[PET-MAD-S 1.6 (machine-learned potential)] CaY2Cu6 [P6/mmm], (10-10) surface, 6.3 Å film: surface energy γ = 1.39 J m⁻²